transition-state theory on RPBE//r2SCAN+rVV10 gives the ligand transfer F* + SiCl4 → Cl* + SiFCl3, which hands Cl to a top Al atom (originally bonded to 2 O and 2 F) on am-Al2O3 with 7.2 F per nm² of surface (1.11 nm² slab cell) (remark: r2SCAN+rVV10 missed its lab check on barriers; one patch of a glass that a learned potential made; the surface is metastable, as it has a lower form) a log10 of the rate of crossing the barrier in s⁻¹ (from the gas at 1 Torr, per free site, 150 °C) of -10.4, a log10 of the rate of crossing the barrier in s⁻¹ (from the gas at 1 Torr, per free site, 250 °C) of -8.3 and a log10 of the rate of crossing the barrier in s⁻¹ (from the gas at 1 Torr, per free site, 350 °C) of -6.8.
transition-state theory on RPBE//r2SCAN+rVV10 gives the ligand transfer F* + BCl3 → Cl* + BFCl2, which hands Cl to a top Si atom (originally bonded to 3 O and 1 F) on α-cristobalite SiO2(101) with 4.9 F per nm² (1.63 nm² cell) (remark: r2SCAN+rVV10 missed its lab check on barriers) a log10 of the rate of crossing the barrier in s⁻¹ (from the gas at 1 Torr, per free site, 150 °C) of -20.9, a log10 of the rate of crossing the barrier in s⁻¹ (from the gas at 1 Torr, per free site, 250 °C) of -16.8 and a log10 of the rate of crossing the barrier in s⁻¹ (from the gas at 1 Torr, per free site, 350 °C) of -13.9.
transition-state theory on HSE06-D3(BJ)//r2SCAN+rVV10 with a ωB97M-V cluster correction predicts that the etch step (*N)2(*NH)SiF + HCl(g) → (*N)2SiClF···*NH2 (HCl adding across the Si-N back bond (to *NH)) on β-Si3N4(0001) surface with 6.0 F atoms and 6.0 NH groups per nm² (A_cell = 1.50 nm²) (remark: r2SCAN+rVV10 missed its lab check on barriers) has a log10 of the rate of crossing the barrier in s⁻¹ (from the gas at 1 Torr, per free site, 25 °C) of -18.7, a log10 of the rate of crossing the barrier in s⁻¹ (from the gas at 1 Torr, per free site, 250 °C) of -9.8, a log10 of the rate of crossing the barrier in s⁻¹ (from the gas at 1 Torr, per free site, 600 °C) of -5.0, a log10 of the rate constant of crossing the barrier in s⁻¹ (from the adsorbed state, 25 °C) of -13.5 and a log10 of the rate constant of crossing the barrier in s⁻¹ (from the adsorbed state, 250 °C) of -3.0.
transition-state theory on r2SCAN+rVV10 predicts that the reaction PH3(g) → PH2* + H* (dissociative adsorption) at the two atoms of one dimer (bare Ge and bare Ge) on bare Si0.75Ge0.25(001)-2×1 surface, epitaxially strained to silicon (−1.0%) (in-plane supercell area 2.36 nm²) (remark: this method missed its lab check on barriers; one random arrangement of the alloy) has a log10 of the rate of crossing the barrier in s⁻¹ (from the gas at 1 Torr, per free site, 400 °C) of 3.4, a log10 of the rate of crossing the barrier in s⁻¹ (from the gas at 1 Torr, per free site, 600 °C) of 3.2, a log10 of the rate of crossing the barrier in s⁻¹ (from the gas at 1 Torr, per free site, 800 °C) of 3.1 and a log10 of the rate of crossing the barrier in s⁻¹ (from the gas at 1 Torr, per free site, 1000 °C) of 3.1.